Calculated properties

When interstitial H in NbSi2 in P6_222 (H2 partial pressure of 1 bar, provided no compound precipitates) is calculated with r2SCAN+rVV10 on rescaled r2SCAN geometries (remark: not checked against measurements), the log₁₀ c_eq (dissolved H atoms per host atom, T = 100 °C) is -13.9, the log₁₀ c_eq (dissolved H atoms per host atom, T = 400 °C) is -9.3 and the log₁₀ c_eq (dissolved H atoms per host atom, T = 800 °C) is -7.2.